At the PBE level, W$_{3}$MoS$_{8}$ (space group P-6m2) shows a mean electron effective mass of 0.59 electron masses.
According to r²SCAN, Sn$_{2}$BiTaO$_{6}$ (space group Fm-3m) has a mean electron effective mass of 0.32 electron masses.
At the PBE level, SnSi$_{7}$C$_{8}$ (space group P3m1) shows a mean electron effective mass of 0.39 electron masses.
According to r²SCAN, BaSrHf2O6 (space group P4/mmm) has a mean electron effective mass of 0.48 electron masses.
At the PBEsol level, Hg$_{3}$AsSe$_{4}$I (space group P6$_{3}$mc) (at 4.5 gigapascals) (remark: doubtful: the k-points may have missed a band edge, or a crossing of bands) shows a mean electron effective mass of 0.14 electron masses.
According to PBEsol, Al2Ga2P2AsSb (space group Cm) (-1% biaxial strain in the (100) plane) (remark: doubtful) has a mean electron effective mass of 0.24 electron masses.
According to r²SCAN, lithium aluminum disulfide (space group P3m1) has a mean electron effective mass of 0.28 electron masses.
According to mBJ, Zn$_{7}$S$_{6}$Se (space group Imm2) has a mean electron effective mass of 0.25 electron masses.
According to PBE, high quartz (silicon(IV) oxide) ((0001)-plane biaxial strain: +1%) has a mean electron effective mass of 0.52 electron masses. Measurements on SiO2 (amorphous) find an electron mass of 0.5 m_e (film, tunnelling effective mass, thermally grown thin oxide, Fowler-Nordheim tunnelling).
At the PBE+D3+SOC level, matlockite-type SrFBr (space group P4/nmm) (+3.6% shear strain between [001] and [110]) shows a mean electron effective mass of 0.52 electron masses.
At the r²SCAN level, Ga$_{6}$P$_{4}$AsSb (space group Cm) shows a mean electron effective mass of 0.09 electron masses.
At the PBE level, CsBaBr$_{3}$ (space group Pnma) shows a mean electron effective mass of 0.38 electron masses.
According to LDA, Mg$_{3}$Al$_{2}$N$_{4}$ (space group C2/c) (+2.4% uniaxial deformation along [100], cell otherwise fixed) has a mean electron effective mass of 0.27 electron masses.
According to PBE+D3(BJ), Sn$_{3}$SiSe$_{8}$ (space group P-3m1) (remark: doubtful: the gap is so narrow that the bands may be inverted) has a mean electron effective mass of 0.32 electron masses.
At the PBE level, ZrHfO4 (space group P4/mmm) (on the lattice of ZrTiO4) shows a mean electron effective mass of 0.80 electron masses.
At the PBE level, lead zirconate titanate 50/50 (space group Pmm2) (remark: doubtful) shows a mean electron effective mass of 1.01 electron masses.
At the r²SCAN+rVV10 level, ZrO2 (space group Pca21) (-1% biaxial strain in the (001) plane) (remark: doubtful) shows a mean electron effective mass of 1.24 electron masses.
According to PBEsol, Ruddlesden–Popper Ba$_{3}$Zr$_{2}$O$_{7}$ has a mean electron effective mass of 0.51 electron masses.
According to PBEsol, scandium sesquioxide (space group C2/m) (-3.6% uniaxial deformation along [001], cell otherwise fixed) has a mean electron effective mass of 3.05 electron masses.
According to PBE+D3(BJ), InGaSe2 (space group P3m1) (-0.75% biaxial strain in the (0001) plane) has a mean electron effective mass of 0.10 electron masses.
According to PBEsol, Sr$_{2}$ZrTiO$_{6}$ (space group P4/mmm) (remark: doubtful) has a mean electron effective mass of 0.65 electron masses.
According to PBEsol, Te$_{2}$P$_{2}$O$_{9}$ (space group Cc) (uniaxial strain ε = +1% along [100]) (remark: doubtful) has a mean electron effective mass of 2.57 electron masses.
At the LAK level, MgZn$_{3}$Se$_{4}$ (space group Pmm2) shows a mean electron effective mass of 0.17 electron masses.
According to PBEsol, wurtzite magnesium telluride has a mean electron effective mass of 0.17 electron masses.
At the PBE level, zirconium(IV) selenide (space group Pca2$_{1}$) shows a mean electron effective mass of 1.20 electron masses.
At the PBE+D3(BJ) level, Ga2SeS (space group P-6m2) shows a mean electron effective mass of 0.16 electron masses.
According to PBE, LiBaLaTeO6 (space group F-43m) (at 16 GPa) has a mean electron effective mass of 0.97 electron masses.
According to r²SCAN, Zn$_{3}$S$_{2}$Se (space group I-4m2) has a mean electron effective mass of 0.17 electron masses.
At the GLLB-SC level, BaPSe3 (space group P21/c) (+1.6% uniaxial strain along [001]) (remark: doubtful) shows a mean electron effective mass of 1.19 electron masses.
At the PBE level, Zr$_{3}$Si$_{5}$C$_{8}$ (space group P3m1) (uniaxial strain ε = +1% along [0001]) shows a mean electron effective mass of 0.85 electron masses.
According to PBE, Zn$_{4}$InScO$_{7}$ (space group P6$_{3}$/mmc) ((0001)-plane biaxial strain: +1%) has a mean electron effective mass of 0.20 electron masses.
At the r²SCAN level, MnZrO3 (space group R3c) (-1% biaxial strain in the (0001) plane) (remark: doubtful) shows a mean electron effective mass of 1.92 electron masses.